Calculated properties

Pb3SSeTe (space group C2) / DFT-HSE06 / mixing energy relative to Pb3SSe2 and Pb3STe2 in the C2/m structure: 11.07 meV/atom